| compound | case | method | remark | molecular adsorption energy (negative if bound) [eV] |
|---|---|---|---|---|
| bare Ru(0001) | tetrakis(dimethylamido)hafnium adsorbed on a full inhibitor layer of butanal (bound by butanal → C4H7O* + ½ H2; 3.8 per nm²), 1.57 nm² cell | r2SCAN+rVV10 | not checked against measurements | -0.76 |